First-principles data

* cesium copper selenide (CsCuSe) [Cmcm]: HSE06 density ρ 3.483 g/cm³, mean nearest-neighbor separation 2.714 Å, unit cell dimension a 7.202 Å, lattice constant c 5.822 Å, average Se-site bond length (2 nearest neighbors) 2.276 Å
* Cd₅SeTe₄ [R3m]: r2SCAN density ρ 5.636 g/cm³, mean nearest-neighbor separation 2.782 Å, unit cell dimension a 4.580 Å, lattice constant c 56.03 Å, average Cd-site bond length (4 nearest neighbors) 2.805 Å
* Hf-Au-Zn compound HfAu₂Zn [P4/mmm]: PBEsol density ρ 15.59 g/cm³, mean nearest-neighbor separation 2.768 Å, unit cell dimension a 3.116 Å, lattice constant c 6.994 Å, average Hf-site bond length (14 nearest neighbors) 3.053 Å
* sodium telluride (NaTe) [P6₃/mmc]: r2SCAN density ρ 3.889 g/cm³, mean nearest-neighbor separation 3.161 Å, unit cell dimension a 4.895 Å, lattice constant c 6.196 Å, average distance from the Te site to its first coordination shell 3.098 Å